DFT results

When a suspended (001)-oriented film, 0.57 nm in thickness, of TaP (space group I4₁md) (4 atomic layers thick, inequivalent surfaces, Ta-terminated top covered by an ordered nitrogen overlayer at 9 atoms nm⁻², T = 300 K, current ∥ the less conductive in-plane ⟨100⟩ axis) is calculated with RPBE on rescaled r2SCAN geometries (remark: not checked against measurements; for the clean film: functionals differ widely on its moments), the ballistic conductance normalized to the clean-film value in the same crystallographic direction is 0.986.
When a free-standing 0.66 nm thick (100) film of CoSi (space group P213) (12 atomic layers, both faces Co/Si-terminated and cut 0.87 Å above the next Co/Si layer, with 5.2 Cl atoms/nm² adsorbed in an ordered layer on the top face, 300 K, current along the less conductive in-plane <100> axis) is calculated with RPBE on rescaled r2SCAN geometries (remark: not checked against measurements; a lower magnetic state may have been missed; functionals differ widely on its moments; for the clean film: very sensitive to the Fermi level), the ballistic conductance normalized to the clean-film value in the same crystallographic direction is 0.808.